{"compound": "pristine Ru(0001)", "system": "HfCl4 adsorbed on a full inhibitor layer of trimethylamine (bound by NMe3 → C3H8N* + ½ H2; 3.2 per nm²), surface cell area 1.57 nm²", "method": "r2SCAN+rVV10", "remark": "not checked against measurements; it binds more strongly between the inhibitors", "energy change on adsorption of the intact molecule (negative if bound) [eV]": -0.45}
{"compound": "reaction Al(CH3CH(CH2)CH3)2(Cp)* → Al(CH3CH(CH2)CH3)2* + (Cp)* on Al-terminated RuAl(100)", "method": "harmonic transition-state theory on RPBE//rev-vdW-DF2", "remark": "no saddle, and the path may rise further; the reactant is unbound in this method, so this means little", "log10 of the forward rate constant in s⁻¹ at 200 °C": 12.0, "log10 of the forward rate constant in s⁻¹ at 300 °C": 12.1, "log10 of the forward rate constant in s⁻¹ at 400 °C": 12.1}
{"compound": "amorphous In-Ga-Zn-O (In:Ga:Zn = 4:2:3)", "system": "O atom (bonded to 1 Ga and 2 Zn; to 1 Ga and 3 Zn without the defect; 3.26 Å from the defect) at an O vacancy (charge +2; the missing O was bonded to 1 In, 1 Ga and 2 Zn; nearest metals Zn at 2.3 Å, Zn at 2.3 Å, Ga at 2.9 Å, Ga at 3.2 Å and In at 3.7 Å)", "method": "r²SCAN", "remark": "such values missed their lab check; a learned potential made the glass; includes a lasting rearrangement of the glass", "¹⁷O NMR quadrupolar coupling parameter C_Q [MHz]": 5.16, "quadrupolar asymmetry": 0.64}
{"compound": "reaction Al(C2H5)2(MeCp)* → Al(C2H5)(MeCp)* + C2H5* on Al/Sc-terminated Al3Sc(111)", "method": "harmonic transition-state theory on RPBE//rev-vdW-DF2", "log10 of the forward rate constant in s⁻¹ at 200 °C": 6.0, "log10 of the forward rate constant in s⁻¹ at 300 °C": 7.1, "log10 of the forward rate constant in s⁻¹ at 400 °C": 7.9, "log10 of the backward rate constant in site⁻¹ s⁻¹ at 300 °C and unit coverages": 5.7, "base-10 logarithm of the reactive sticking coefficient at 300 °C": -12.7}